First-principles data

r2SCAN gives Pt₂Co₃Rh₅Ni₆ (space group Fmm2, No. 42) a density of states within about 0.4 eV of the Fermi level of 1.014 states/eV per atom, a spin polarisation near the Fermi level of -50.10 %, a largest spin moment on one atom of 2.187 μB and an energy of mixing from PtCo4Ni3 and PtRh4Ni3 in the Pmm2 structure of -3.537 meV/atom. HSE06 predicts that Br substituting for B (6-fold site) in Ru2B3 (space group P63/mmc) (1 in 24) has a density of states within about 0.4 eV of the Fermi level of 0.210 states/eV per atom. BEEF-vdW predicts that HfNb2Al4 (space group I4/mmm) has a density of states within about 0.4 eV of the Fermi level of 0.436 states/eV per atom. r2SCAN+rVV10 gives O incorporated on the N sublattice in Zr₄N (space group Pm-3m, No. 221) (1 in 8) a density of states within about 0.4 eV of the Fermi level of 0.795 states/eV per atom.